DFT (PBEsol) run on Cl impurity in a Σ7 [-111](321) symmetric tilt boundary of FCC Rh, 1.23 solute atoms/nm² (remark: the same calculation in r2SCAN missed its lab check) finished: segregation energy from its most stable site in bulk Rh (negative if bound) (most stable site) = -1.63 eV